- monoclinic indium gallium zinc oxide InGaZnO$_{4}$ (space group P2/m, #10), substitutional Tc on the Ga site, cation-ordered cell, M = 3 μB at charge +1, M = 4 μB at charge 0: DD-r2SCAN mass-weighted displacement ΔQ between the charge states (+1/0) 3.04 amu^½ Å, largest displacement of an atom between the charge states (+1/0) 0.29 Å
- alpha-quartz SiO2 (space group P3221), Ga on Si's site next to interstitial H, net spin 1 μB at charge +1 and 0 μB at charge 0: r2SCAN (remark: one charge would lose its carrier to a band; depends on the cell's size) mass-weighted displacement ΔQ between the charge states (+1/0) 1.09 amu^½ Å, largest displacement of an atom between the charge states (+1/0) 0.07 Å
- baddeleyite-type HfO$_{2}$, substitutional Mn on the Hf site, μ$_{tot}$(q = +1) = 4 μB, μ$_{tot}$(q = 0) = 3 μB: HISS (remark: the spin is unsure) mass-weighted displacement ΔQ between the charge states (+1/0) 3.10 amu^½ Å, largest displacement of an atom between the charge states (+1/0) 0.15 Å
- β-Si$_{3}$N$_{4}$ (space group P6$_{3}$/m, #176), substitutional As on the N site, 3-coordinate N site, mean N–Si bond length 1.73 Å, spin-only moments 0 μB (charge +2) and 1 μB (charge +1): HSE06 (remark: one charge is never the lowest (negative U)) mass-weighted displacement ΔQ between the charge states (+2/+1) 4.29 amu^½ Å, largest displacement of an atom between the charge states (+2/+1) 0.45 Å
- interstitial H near the a-HfO$_{2}$/a-In$_{3}$GaZn$_{2}$O$_{8}$ interface, z = 3.0 Å into a-In$_{3}$GaZn$_{2}$O$_{8}$ (z = 0 at interface 1), nearest bonded atoms 1 O at q = +1, 1 Ga and 1 In at q = -1: HSE06 (remark: one site in one model; a metastable level; the glass itself may hold the carrier; this method missed its lab check; includes rebonding) mass-weighted displacement ΔQ between the charge states (0/-1) 12.4 amu^½ Å
- wurtzite GaN (space group P6$_{3}$mc, #186), Ga antisite on the N site, μ$_{tot}$(q = +1) = 3 μB, μ$_{tot}$(q = 0) = 2 μB: HISS mass-weighted displacement ΔQ between the charge states (+1/0) 1.70 amu^½ Å, largest displacement of an atom between the charge states (+1/0) 0.10 Å
- 4H-SiC, substitutional B on the Si site complexed with a vacancy on the Si sublattice, Si(h)–Si(h) pair, M = 3 μB (q = -2), M = 2 μB (q = -3), metastable at q = -3: r2SCAN (remark: the spin is unsure; the pair isn't bound at some charges) mass-weighted displacement ΔQ between the charge states (-2/-3) 0.70 amu^½ Å, largest displacement of an atom between the charge states (-2/-3) 0.06 Å
- C (space group Fd-3m), Ni on C's site, net spin 1 μB at charge +1 and 2 μB at charge 0: HISS (remark: the spin is unsure) mass-weighted displacement ΔQ between the charge states (+1/0) 0.94 amu^½ Å, largest displacement of an atom between the charge states (+1/0) 0.10 Å
- c-Si, substitutional Zn atom complexed with Ni at an interstitial site, μ$_{tot}$(q = 0) = 2 μB, μ$_{tot}$(q = -1) = 1 μB: r2SCAN (remark: the spin is unsure) mass-weighted displacement ΔQ between the charge states (0/-1) 1.43 amu^½ Å, largest displacement of an atom between the charge states (0/-1) 0.09 Å
- α-Al$_{2}$O$_{3}$ (space group R$\bar{3}$c, #167), vacancy on the Al sublattice, μ$_{tot}$(q = 0) = 3 μB, μ$_{tot}$(q = -1) = 2 μB: HSE06 (remark: the spin is unsure) mass-weighted displacement ΔQ between the charge states (0/-1) 1.50 amu^½ Å, largest displacement of an atom between the charge states (0/-1) 0.15 Å
- bixbyite In$_{2}$O$_{3}$, substitutional Li on the In site, 6-coordinate In site, mean In–O bond length 2.19 Å, spin-only moments 1 μB (charge +1) and 0 μB (charge 0): DD-r2SCAN (remark: the same atoms are lower as another defect) mass-weighted displacement ΔQ between the charge states (+1/0) 3.28 amu^½ Å, largest displacement of an atom between the charge states (+1/0) 0.36 Å